Computed values

formula & space group & case & method & remark & result \\
\hline
LuCuNI & P3m1 & - & revPBE & - & calculated E$_g$^dir 1.442 eV \\
WMoS4 & - & sheet, +0.5% biaxial strain in its plane & r2SCAN & - & E$_{vac}$ − E$_{CBM}$ 4.31 eV \\
PbCdTe$_2$ (lead cadmium telluride) & P3m1 & - & MACE-MPA-0 (machine-learned potential) & - & C$_{11}$ 35.66 GPa; C$_{12}$ 19.65 GPa; C$_{13}$ 22.29 GPa; C$_{33}$ 43.58 GPa; C$_{44}$ -1.03 GPa \\
MgCu$_2$O$_4$ (magnesium copper oxide) & I4$_1$/a & under 1.5 GPa pressure & PBE & - & direction-averaged hole mass m$_h$ (harmonic mean) 2.898 mₑ \\
GaAl$_3$N$_4$ (gallium aluminum nitride) & Pm & biaxially strained by +0.75% in the (001) plane & PBEsol & - & low-frequency dielectric constant 9.1 \\
ScHfCo$_4$ intermetallic & F$\bar{4}$3m & - & r2SCAN & doubtful: it includes the strain energy of another functional's geometry & E$_{form}$ -0.19 eV atom⁻¹ \\
CrB-type YSi & Cmcm & biaxially strained by -2.4% in the (100) plane & MACE-MPA-0 (machine-learned potential) & - & energy difference ΔE with respect to the unstrained lattice 12.98 meV atom⁻¹; avg. in-plane stress (+ = tension) -4.189 GPa \\
Mo$_4$S$_3$Se$_5$ & P3m1 & biaxially strained by +1.6% in the (0001) plane & PBE0@PBE & - & calculated E$_g$^dir 2.186 eV \\
K$_2$Sn$_2$Se$_5$ (potassium tin selenide) & C2/c & under 1.5 GPa pressure & r2SCAN & - & electron effective mass 0.48 mₑ \\
CsRbZrF$_6$ (cesium rubidium zirconium fluoride) & P3m1 & - & PBE0 & - & calculated E$_g$^dir 10.03 eV \\
Ti$_4$S$_7$Se & R3m & - & PBEsol & - & E$_{form}$ -1.32 eV atom⁻¹ \\
zinc-blende AlP & F-43m & +2.25% biaxial strain in the (001) plane, other dimensions held & r2SCAN & - & energy difference ΔE with respect to the unstrained lattice 12.35 meV atom⁻¹; avg. in-plane stress (+ = tension) 4.206 GPa \\
BaSrTi$_2$O$_6$ (barium strontium titanium oxide) & Pmm2 & - & vdW-DF-cx & - & electron effective mass 0.57 mₑ \\
TaCoNiAl & P4mm & - & PBE & - & mass density 10.37 g/cm³; average distance from each atom to its closest neighbor 2.519 Å; lattice parameter a 2.796 Å; c lattice constant 6.672 Å; average distance from the Ta site to its 14 nearest neighbors 2.821 Å \\
Y2ZnO4 & R3m & - & HSE06 & - & calculated band gap E$_g$ 3.83 eV \\
AuPd$_2$ intermetallic & P$\bar{3}$m1 & - & PET-OMAD-S (machine-learned potential) & without LO-TO splitting & highest phonon wavenumber at q = 0 (without LO–TO splitting) 196 cm^-1 \\
La$_2$ScInO$_6$ (lanthanum scandium indium oxide) & P4/mmm & - & r2SCAN & - & V/N 13.8 A^3/atom \\
Sn$_2$WMoS$_8$ (tin tungsten molybdenum sulfide) & Pmm2 & - & PBEsol & - & E$_{form}$ -0.37 eV atom⁻¹ \\
TaNb$_2$C$_3$ (tantalum niobium carbide) & C2/m & C2/m site ordering, fraction of unlike pairs = 50% & r2SCAN & - & electronic DOS in a window of about ±0.4 eV centered on the Fermi energy 0.396 states/eV per atom; energy relative to the C2/m ordering with 44% unlike pairs -0.325 meV atom⁻¹ \\
Cr$_2$In intermetallic & I4/mmm & - & LDA & - & electronic DOS in a window of about ±0.2 eV centered on the Fermi energy 0.935 states/eV per atom; ⟨v$_F$⟩ 2.818 10⁵ m/s \\
Ge3C & P-4m2 & - & PET-OMat-S (machine-learned potential) & - & V/N 17.4 A^3/atom \\
Ta$_3$CrN$_4$ (tantalum chromium nitride) & C2/m & under 10 GPa pressure & PBEsol & - & lattice parameter a 4.912 Å; lattice constant b 2.837 Å; c lattice constant 11.19 Å; mass density 13.87 g/cm³; average distance from each atom to its closest neighbor 2.134 Å; average distance from the Ta site to its 6 nearest neighbors 2.191 Å \\
NbHfO4 & P-4m2 & under an applied pressure of 3 GPa & PET-OMat-S (machine-learned potential) & - & V/N 10.9 A^3/atom \\
MoSeTe & P$\bar{3}$m1 & biaxially strained by -1.2% in the (0001) plane & LDA & - & V/N 21.1 A^3/atom \\